Q: What does SCAN give for Ga₄N₂AsSb [Pmm2, No. 25]?
A: The density of states within about 0.4 eV of the Fermi energy is 0.175 states/eV per atom.

Q: What does LDA give for CuAgBr₂Cl₂ [C2, No. 5] (remark: not the ground state)?
A: The density of states within about 0.4 eV of the Fermi energy is 0.819 states/eV per atom and the largest local magnetic moment (spin contribution) is 0.000 Bohr magnetons.

Q: What does GGA-PBEsol give for In₇N₃Sb₄ [R3, No. 146] (4 GPa)?
A: The density of states within about 0.4 eV of the Fermi energy is 0.198 states/eV per atom.

Q: What does GGA-PBEsol give for Ca₃Mn₂O₅ [Immm, No. 71]?
A: The density of states within about 0.4 eV of the Fermi energy is 0.198 states/eV per atom, the spin polarization P close to the Fermi level is -47.89 %, the VRH shear modulus G is 84.32 GPa, the Young's modulus E in the Hill approximation is 206.8 GPa, the Γ-point frequency of the computational cell's topmost phonon branch is 623.7 1/cm and the largest local magnetic moment (spin contribution) is 2.726 Bohr magnetons.

Q: What does HSE give for ZrZnIn [P6₃/mmc, No. 194]?
A: The density of states within about 0.4 eV of the Fermi energy is 0.291 states/eV per atom.

Q: What does LDA give for MgHg₅SSe₅ [Cm, No. 8]?
A: The density of states within about 0.4 eV of the Fermi energy is 0.107 states/eV per atom.

Q: What does r2SCAN+D3(BJ)-ATM give for CaTaO₃ [P4/mbm, No. 127]?
A: The density of states within about 0.4 eV of the Fermi energy is 0.254 states/eV per atom.

Q: What does AM05 give for Lu4NbV3Si4 [I-42m]?
A: The density of states within about 0.4 eV of the Fermi energy is 0.856 states/eV per atom.

Q: What does GGA-PBEsol give for MoCo [P4/mmm, No. 123]?
A: The density of states within about 0.4 eV of the Fermi energy is 0.804 states/eV per atom.

Task: estimate the rSCAN result for Fe6AlGaSi4 [I4/mmm] (+3% uniaxial strain along [001], other dimensions held).
Answer: density of states within about 0.4 eV of the Fermi energy 0.583 states/eV per atom

Task: estimate the r2SCAN+rVV10 result for FeCoNiZnN [Pmmm].
Answer: density of states within about 0.4 eV of the Fermi energy 0.528 states/eV per atom, spin polarization P close to the Fermi level -66.13 % and largest local magnetic moment (spin contribution) 2.472 Bohr magnetons

Task: estimate the HSE result for CrCu2ScN [P4/mmm].
Answer: density of states within about 0.4 eV of the Fermi energy 0.362 states/eV per atom and spin polarization P close to the Fermi level -10.18 %

Task: estimate the GGA-PBEsol result for Ni₄In₅Sn₃ [P4̄3m, No. 215] (remark: doubtful: the k-mesh, or the interpolation on it, may be too coarse).
Answer: density of states within about 0.4 eV of the Fermi energy 0.454 states/eV per atom

Q: What does r²SCAN give for NiYSe [Amm2, No. 38]?
A: The density of states within about 0.4 eV of the Fermi energy is 0.464 states/eV per atom and the Γ-point frequency of the computational cell's topmost phonon branch is 273.1 1/cm.

Q: What does GGA-PBEsol give for Nb4PdIn [P2/m]?
A: The density of states within about 0.4 eV of the Fermi energy is 0.711 states/eV per atom.

Task: estimate the r²SCAN result for V₃Cr₂W₇ [Immm, No. 71].
Answer: density of states within about 0.4 eV of the Fermi energy 0.489 states/eV per atom, Γ-point frequency of the computational cell's topmost phonon branch 325.4 1/cm and mixing energy relative to VW₃ and VCr₃ in the Fm3̄m structure 33.58 meV per atom